Computed values

* CrAu2PtO6 (P41): r2SCAN+U calculated density 9.14 g/cm3, energy relative to competing phases 30 meV atom⁻¹, total DOS at the Fermi energy 0.28 per eV per atom